Formula  Symmetry  Case  Method  Remark  Surface energy γ [J m-2]
rhombohedral thallium arsenic selenide (Tl3AsSe3)  R3m, no. 160  (01-12) surface plane  DFT (r2SCAN)  -  0.16
tetragonal ordered InSb0.5As0.5  P-4m2, no. 115  (113) surface plane  r²SCAN+rVV10  -  0.68
tetragonal AgPd15Sn4  P4/mmm, no. 123  (001) surface plane  DFT (r2SCAN)  -  1.47
monoclinic Ba3O9Ru2Sr  C2/c, no. 15  (111) surface plane  DFT (r2SCAN)  may be polar  0.99
trigonal ordered MoTe1.5Se0.5  P3m1, no. 156  (01-13) surface plane  r²SCAN+rVV10  may be polar  0.86
tetragonal BaCuFeO5Y  P4mm, no. 99  (103) surface plane  DFT (r2SCAN)  may be polar  1.06
CaFe2O4-type strontium yttrium oxide  -  (302) surface plane  r²SCAN+rVV10  -  1.38
orthorhombic Ga5Pd2Sc5  Immm, no. 71  (114) surface plane  DFT (r2SCAN)  -  1.37
orthorhombic C3NiU2  Pnma, no. 62  (001) surface plane  DFT (r2SCAN)  -  1.86
tetragonal ordered Ba0.25Sr0.75HfO3  P4/mmm, no. 123  (100) surface plane  DFT (r2SCAN)  -  1.25
hexagonal B3Ru2  P6_3/mmc, no. 194  (10-11) surface plane  DFT (r2SCAN)  -  2.93
tetragonal AlRe  P4/nmm, no. 129  (001) surface plane  DFT (r2SCAN)  -  1.86